DFT results

C (space group Fd-3m), Sn on C's site next to interstitial H, net spin 1 μB at charge 0 and 0 μB at charge -1 / DD-r2SCAN (remark: the pair isn't bound at some charges; such values missed their lab check) / PL FWHM (0 K, electron capture, initial charge 0): 0.34 eV / emission linewidth at 0 K for hole capture by the -1 charge state: 0.30 eV
rutile germanium oxide (space group P4₂/mnm), Cr(Ge) defect, total spin moment of 1 μB in the +1 charge state and 2 μB in the 0 charge state / HISS (remark: a lower electronic state was found; such values missed their lab check) / PL FWHM (0 K, electron capture, initial charge +1): 0.62 eV
tetragonal rutile stannic oxide, Ag(Sn) defect, total spin moment of 2 μB in the -1 charge state and 1 μB in the -2 charge state / DD-r2SCAN (remark: such values missed their lab check) / emission linewidth at 0 K for hole capture by the -2 charge state: 0.52 eV
hexagonal gallium(III) nitride, S(N)-V(Ga) pair, total magnetic moment 3 μB for q = +1 and 2 μB for q = 0, metastable configuration at q = 0 / DD-r2SCAN (remark: the spin is unsure; such values missed their lab check) / PL FWHM (0 K, electron capture, initial charge +1): 0.40 eV / emission linewidth at 0 K for hole capture by the 0 charge state: 0.41 eV
rutile titania (space group P4₂/mnm), Mg(Ti) defect, total magnetic moment 0 μB for q = 0 and 1 μB for q = -1, metastable configuration at q = -1 / DD-r2SCAN (remark: the same atoms are lower as another defect; one charge is never the lowest (negative U); depends on the cell's size; the host also self-traps holes; such values missed their lab check) / emission linewidth at 0 K for hole capture by the -1 charge state: 0.54 eV
HfSiO4 (space group I41/amd), Mn on Hf's site, net spin 4 μB at charge -1 and 5 μB at charge -2 / HISS (remark: such values missed their lab check) / PL FWHM (0 K, electron capture, initial charge -1): 0.65 eV / emission linewidth at 0 K for hole capture by the -2 charge state: 0.55 eV
cubic boron nitride (BN) (space group F-43m), Fe(B) defect, total magnetic moment 0 μB for q = +1 and 1 μB for q = 0, metastable configuration at q = 0 / HSE06 (remark: a lower electronic state was found; such values missed their lab check) / PL FWHM (0 K, electron capture, initial charge +1): 0.52 eV / emission linewidth at 0 K for hole capture by the 0 charge state: 0.54 eV
ordered Hf₀.₅Zr₀.₅O₂ (space group Pc), Fe(Hf) defect, total spin moment of 5 μB in the -1 charge state and 4 μB in the -2 charge state / HISS (remark: such values missed their lab check) / PL FWHM (0 K, electron capture, initial charge -1): 0.59 eV
monoclinic hafnium dioxide, Wᵢ defect, total spin moment of 0 μB in the +4 charge state and 1 μB in the +3 charge state / DD-r2SCAN (remark: the spin is unsure; a lower electronic state was found; an unsure charge correction; the host also self-traps holes; such values missed their lab check) / emission linewidth at 0 K for hole capture by the +3 charge state: 0.51 eV
4H-SiC (space group P63mc), N on C's site next to interstitial N, on the hexagonal site of C, net spin 1 μB at charge +1 and 0 μB at charge 0, in a metastable form at charge +1 / DD-r2SCAN (remark: such values missed their lab check) / PL FWHM (0 K, electron capture, initial charge +1): 0.48 eV
monoclinic zirconium oxide (space group P2₁/c), Zrᵢ defect, total spin moment of 1 μB in the +3 charge state and 0 μB in the +2 charge state / HISS (remark: such values missed their lab check) / PL FWHM (0 K, electron capture, initial charge +3): 0.44 eV
diamond cubic Si (space group Fd-3m), Al on Si's site next to interstitial Fe, net spin 4 μB at charge +1 and 3 μB at charge 0 / HISS (remark: such values missed their lab check) / PL FWHM (0 K, electron capture, initial charge +1): 0.10 eV / emission linewidth at 0 K for hole capture by the 0 charge state: 0.09 eV